Simulation summary

crystal  symmetry  system  functional  ε$_{zz}$ (z normal to the (001) plane) [%]
CoPtNi$_2$Si$_4$  I4mm  (001) in-plane biaxial strain of +2.4%  r2SCAN  -2.621
Sr3Sc2O7  I4/mmm  -0.75% biaxial strain in the (001) plane  r2SCAN  0.427
Hf$_5$Cd$_4$Al  P4/mmm  (001) in-plane biaxial strain of +0.5%  r2SCAN  -0.740
YbLa$_2$O$_4$I  P4/mmm  (001) in-plane biaxial strain of +3%  HSE06  -1.832
Ti$_4$RuCo$_4$Ni  P4/mmm  (001) in-plane biaxial strain of +0.75%  r2SCAN  -0.452
Hf3Ge2  P4/mbm  -1.2% biaxial strain in the (001) plane  r2SCAN  0.969
Sc3CoAg2  P4/mmm  +0.75% biaxial strain in the (001) plane  PBEsol  -0.879
Na$_3$PuO$_4$  Fmmm  (001) in-plane biaxial strain of +3.6%  PBEsol  -1.788
TiAl3-type Pd$_3$In  -  (001) in-plane biaxial strain of -1%  r2SCAN  1.527
HfTiNbSn  P4mm  +0.8% biaxial strain in the (001) plane  r2SCAN  -0.745
CaNi$_2$As$_2$  P4/nmm  (001) in-plane biaxial strain of -1.5%  r2SCAN  1.487
Ca$_2$AuCu$_4$As$_3$  P-4m2  (001) in-plane biaxial strain of +2.4%  r2SCAN  -2.586
ordered Sn$_{0.625}$Ge$_{0.375}$O  P4mm  (001) in-plane biaxial strain of -1.2%  rev-vdW-DF2  0.846
ZrNi$_2$Si$_2$  I4/mmm  (001) in-plane biaxial strain of +1%  r2SCAN  -0.979
ordered Hf$_{0.5}$Zr$_{0.5}$O$_2$  I4$_1$/a  (001) in-plane biaxial strain of +0.5%  PBEsol  -0.202
TaCo$_4$Al$_5$  P4/mmm  (001) in-plane biaxial strain of +1%  r2SCAN  -0.854